{"compound": "*NiCl2 + *SiCl3 → *NiCl + *SiCl4 on Si-terminated NiSi2(111)", "method": "harmonic transition-state theory on r2SCAN+rVV10//rev-vdW-DF2", "remark": "the same calculation in rev-vdW-DF2 missed its lab check on barriers; only an estimate, as no saddle converged; further bonds break past the saddle", "lg(k_rev/s⁻¹) at 300 °C, site-normalised, unit coverages": 6.7}
{"compound": "the reaction NbF2* + H* → NbF* + HF* on Si-terminated NbSi2(10-12)", "method": "harmonic transition-state theory on r2SCAN+rVV10//rev-vdW-DF2", "remark": "the same calculation in rev-vdW-DF2 missed its lab check on barriers; the saddle is only one stage's, and another may be higher; DFT didn't follow the whole path; the saddle is mainly another motion than the bond's breaking", "lg(k_rev/s⁻¹) at 300 °C, site-normalised, unit coverages": 10.0}
{"compound": "the reaction Al(CH3)3* + RuCl2(CO)3* → Al(CH3)3Cl* + RuCl(CO)3* on Ru(0001)", "method": "harmonic transition-state theory on r2SCAN+rVV10//rev-vdW-DF2", "remark": "the same calculation in rev-vdW-DF2 missed its lab check on barriers; a bond is so stretched that an adsorbate may be little more than its pieces; only an estimate, as no saddle converged; further bonds break past the saddle", "lg(k_rev/s⁻¹) at 300 °C, site-normalised, unit coverages": -2.1}
{"compound": "H2 dissociation (H2* → 2 H*) on Rh(111) with 2.5 preadsorbed Cp ligands per nm²", "system": "supercell area of 1.57 nm²", "method": "harmonic transition-state theory on r2SCAN+rVV10//rev-vdW-DF2", "remark": "the same calculation in rev-vdW-DF2 missed its lab check on clean surfaces' barriers; the slab's lower magnetic state isn't used", "lg(k_rev/s⁻¹) at 300 °C, site-normalised, unit coverages": 7.2, "base-10 logarithm of the reaction probability per incident gas molecule at 300 °C, if not blocked by the layer": 0.0}
{"compound": "the reaction Mo((CH3)3CN)2(C2H5)Cl* → Mo((CH3)3CN)2(C2H4)Cl* + H* on Mo(110)", "method": "harmonic transition-state theory on rev-vdW-DF2", "remark": "this method missed its lab check on barriers", "lg(k_rev/s⁻¹) at 300 °C, site-normalised, unit coverages": 2.6}
{"compound": "Ni(CH3N(CH2)CH2CH2N(CH3)CH3)* → Ni* + CH3N(CH2)CH2CH2N(CH3)CH3* on Ni/Si-terminated NiSi(111)", "method": "harmonic transition-state theory on rev-vdW-DF2", "remark": "this method missed its lab check on barriers; the surface itself rearranges; a lower minimum than the products' lies just after the saddle", "lg(k_rev/s⁻¹) at 300 °C, site-normalised, unit coverages": 9.5}
{"compound": "MoSi2(10-11) surface reaction SiH2Cl* → SiH2* + Cl* (hexagonal crystal structure, Si-terminated slab)", "method": "harmonic transition-state theory on optB88-vdW//rev-vdW-DF2", "remark": "the same calculation in rev-vdW-DF2 missed its lab check on barriers; the path may rise further; only an estimate, as no saddle converged", "lg(k_rev/s⁻¹) at 300 °C, site-normalised, unit coverages": 7.3}
{"compound": "the reaction Ru(CH3CH(CH2)CH3)Cl3* + H* → RuCl3* + CH3CH(CH3)CH3* on Al-terminated RuAl(100)", "method": "harmonic transition-state theory on r2SCAN+rVV10//rev-vdW-DF2", "remark": "the same calculation in rev-vdW-DF2 missed its lab check on barriers; a bond is so stretched that an adsorbate may be little more than its pieces", "lg(k_rev/s⁻¹) at 300 °C, site-normalised, unit coverages": 11.3}
{"compound": "Ni(111)-mediated dissociation AlH(N(CH3)3)_ad → Al(N(CH3)3)_ad + H_ad", "method": "harmonic transition-state theory on r2SCAN+rVV10//rev-vdW-DF2", "remark": "the same calculation in rev-vdW-DF2 missed its lab check on barriers", "lg(k_rev/s⁻¹) at 300 °C, site-normalised, unit coverages": 11.4}
{"compound": "I elimination from adsorbed cyclo[CH(SiI)CHCHCHCH] to adsorbed cyclo[CH(Si)CHCHCHCH] plus adsorbed I on the Si-terminated TaSi2(10-12) surface", "method": "harmonic transition-state theory on optB88-vdW//rev-vdW-DF2", "remark": "the same calculation in rev-vdW-DF2 missed its lab check on barriers; the surface itself rearranges; the barrier may be too low, as DFT didn't follow the whole path", "lg(k_rev/s⁻¹) at 300 °C, site-normalised, unit coverages": 5.5}
{"compound": "the reaction Pt(CH3)(Cp)* → Pt(Cp)* + CH3* on Si-terminated PtSi(011) (axes b < a < c)", "method": "harmonic transition-state theory on RPBE//rev-vdW-DF2", "remark": "the saddle is mainly another motion than the bond's breaking", "lg(k_rev/s⁻¹) at 300 °C, site-normalised, unit coverages": -1.0}
{"compound": "reaction of adsorbed H2O with adsorbed I to form adsorbed HI and adsorbed OH on the Al-terminated (110) facet of Al3Ta", "method": "harmonic transition-state theory on rev-vdW-DF2", "remark": "this method missed its lab check on barriers", "lg(k_rev/s⁻¹) at 300 °C, site-normalised, unit coverages": 11.7}
{"compound": "BH2OC(CF3)(CHC(CF3)(O))(ads) → BHOC(CF3)(CHC(CF3)(O))(ads) + H(ads) on Ir(211)", "method": "harmonic transition-state theory on r2SCAN+rVV10//rev-vdW-DF2", "remark": "the same calculation in rev-vdW-DF2 missed its lab check on barriers; the barrier may be far too high, as the path may not begin at the reactant's lowest pose", "lg(k_rev/s⁻¹) at 300 °C, site-normalised, unit coverages": 2.7, "log10 of the reactive uptake coefficient per gas-surface collision at T = 300 °C": 0.0}
{"compound": "the reaction Mo(NH2)Cl3* → Mo(NH)Cl3* + H* on Mo/N-terminated β-Mo2N(001)", "method": "harmonic transition-state theory on rev-vdW-DF2", "remark": "this method missed its lab check on barriers; the program warned about an electronic state", "lg(k_rev/s⁻¹) at 300 °C, site-normalised, unit coverages": 1.9}
{"compound": "the reaction Al(CH3)2Cl* + Ti(CH3)Cl3* → Al(CH3)2Cl2* + Ti(CH3)Cl2* on Al-terminated γ-TiAl(110)", "method": "harmonic transition-state theory on r2SCAN+rVV10//rev-vdW-DF2", "remark": "the same calculation in rev-vdW-DF2 missed its lab check on barriers; the energy of spin polarization is rev-vdW-DF2's; the saddle is only one stage's, and another may be higher; DFT didn't follow the whole path; the slab's lower magnetic state isn't used", "lg(k_rev/s⁻¹) at 300 °C, site-normalised, unit coverages": 9.1}
{"compound": "O2(a) → 2 O(a) step on a CoSi2(111) slab with Si termination", "method": "harmonic transition-state theory on r2SCAN+rVV10//rev-vdW-DF2", "remark": "the same calculation in rev-vdW-DF2 missed its lab check on barriers; it probably has a faster way to split; no saddle, as the path falls straight to the products; a reactant or product has no intact minimum", "lg(k_rev/s⁻¹) at 300 °C, site-normalised, unit coverages": -15.0}
{"compound": "the reaction CoCp(CO)2* + H* → Co(CO)2* + CpH* on Al/Co-terminated CoAl(110)", "method": "harmonic transition-state theory on rev-vdW-DF2", "remark": "this method missed its lab check on barriers; only an estimate, as no saddle converged", "lg(k_rev/s⁻¹) at 300 °C, site-normalised, unit coverages": 5.4}
{"compound": "the reaction CH2CH2I* → CH2CHI* + H* on Cu(111)", "method": "harmonic transition-state theory on optB88-vdW//rev-vdW-DF2", "remark": "the same calculation in rev-vdW-DF2 missed its lab check on barriers; only an estimate, as no saddle converged; a reactant or product has no intact minimum", "lg(k_rev/s⁻¹) at 300 °C, site-normalised, unit coverages": 5.8}
{"compound": "the reaction CH3NH2* → CH2NH2* + H* on Sc/Si-terminated ScSi(010) (axes c < a < b)", "method": "harmonic transition-state theory on RPBE//rev-vdW-DF2", "lg(k_rev/s⁻¹) at 300 °C, site-normalised, unit coverages": 1.9, "log10 of the reactive uptake coefficient per gas-surface collision at T = 300 °C": -9.8}
{"compound": "reaction SiH4* + Cl* → SiH3* + HCl* on Si-terminated C54-TiSi2(111) precovered with 10.3 Cl per nm²", "system": "supercell area of 1.36 nm²", "method": "harmonic transition-state theory on r2SCAN+rVV10//rev-vdW-DF2", "remark": "the same calculation in rev-vdW-DF2 missed its lab check on clean surfaces' barriers; the surface itself rearranges; the layer rearranges into a lower form than its reference; an adsorbed state may be short-lived; the layer has a lower arrangement that the search missed; the layer rearranges into a higher form than its reference, and a lower one may exist; may include a further rebuilding of the surface; a lower path may have been missed; only an estimate, as no saddle converged", "lg(k_rev/s⁻¹) at 300 °C, site-normalised, unit coverages": -2.2}
{"compound": "reaction of adsorbed SiN(CH3)2 with adsorbed H to form adsorbed HN(CH3)2 and adsorbed Si on Ni-terminated δ-Ni2Si(100) (unit cell with b < a < c)", "method": "harmonic transition-state theory on rev-vdW-DF2", "remark": "this method missed its lab check on barriers; the surface itself rearranges", "lg(k_rev/s⁻¹) at 300 °C, site-normalised, unit coverages": -1.5}
{"compound": "conversion of adsorbed TiI4 and adsorbed hydrogen into adsorbed TiI3 and adsorbed HI on N/Ti-terminated TiN(100)", "method": "harmonic transition-state theory on r2SCAN+rVV10//rev-vdW-DF2", "remark": "the same calculation in rev-vdW-DF2 missed its lab check on barriers; a lower path, on which other bonds change too, may exist; DFT didn't follow the whole path", "lg(k_rev/s⁻¹) at 300 °C, site-normalised, unit coverages": 8.7}
{"compound": "decomposition of adsorbed CHC to adsorbed CH and adsorbed atomic carbon on Al/Sc-terminated Al3Sc(111)", "method": "harmonic transition-state theory on rev-vdW-DF2", "remark": "this method missed its lab check on barriers; an adsorbed atom has sunk below the surface", "lg(k_rev/s⁻¹) at 300 °C, site-normalised, unit coverages": 0.3}
{"compound": "the reaction H2O* + F* → HF* + OH* on Al-terminated θ-CuAl2(001)", "method": "harmonic transition-state theory on RPBE//rev-vdW-DF2", "remark": "a lower minimum than the products' lies just after the saddle", "lg(k_rev/s⁻¹) at 300 °C, site-normalised, unit coverages": 13.1}